Computed values

RuIrCo3 [Imm2] by BEEF-vdW => magnetic moment 0.49 Bohr magnetons per atom
CrBr2(001) [#136], film thickness 3.7 Å by DFT (PBEsol) => magnetic moment 1.33 Bohr magnetons per atom
Fe5Co6Al [Immm] by HSEsol => magnetic moment 2.08 Bohr magnetons per atom
CoPt2Cu2 [R-3m], (10-11) surface, 6.9 Å film by DFT (PBEsol) => magnetic moment 0.50 Bohr magnetons per atom